DFT results

* added hydrogen atom in amorphous Ru50Ta50, individual cell, minimum-energy site, local environment: Ta at 1.95, 1.98, 1.99, 2.03 Å: r2SCAN (remark: a learned potential made the glass) Bader atomic charge q(H) -0.67 e, estimated hydrogen partial volume v_H 2.0 Å^3, maximum host-atom displacement (Ta atom) 0.07 Å
* the second intermediate in the aqueous cleavage of the Si-H bond of Si(NH2)3-H (a cluster model of hydrogen-rich nitride or polysilazane) by OH⁻, 3 further explicit waters, etchant at 1 mol/L, associative path; at this point: with the bond broken and a new group on the center: B3LYP-D4/C-PCM Si–H(leaving group) distance 3.439 Å, new-bond length d(Si–O) 1.635 Å, new bond–leaving group bond angle 38 °